First-principles data

We ran r2SCAN+rVV10 with the gap of HSE06, with independent particles on Bi4GeTe7 [P-3m1] and found that its largest principal value of the long-wavelength refractive index n_∞ is 5.34 and its WDD single-effective-oscillator energy E_o is 2.1 eV.
When MgPd7Au4 [No. 2] is calculated with PBEsol, the volume is 15.4 Å³ per atom.
We ran r2SCAN on V5Ge2B(110) [No. 140] and found that its γ_surf is 2.12 J m-2.
When NaGa4 [No. 139] is calculated with r2SCAN, the theoretical density is 5.12 g cm⁻³, the E_compound − E_competing phases is -33 meV/atom, the cohesive energy is 2.67 eV/atom and the total DOS at the Fermi energy is 0.18 per eV per atom.
When scheelite-type SrMoO4(101) is calculated with r2SCAN, the γ_surf is 0.65 J m-2.
When MgTiN2 [No. 166] is calculated with HSE06, the calculated band gap is 1.28 eV.
When CsK(ClO4)2 [No. 166] is calculated with r2SCAN, the volume is 17.2 Å³ per atom.
When NiV2O6 [P-1] is calculated with r2SCAN+U, the lowest optical phonon frequency at Γ is 112 cm^-1.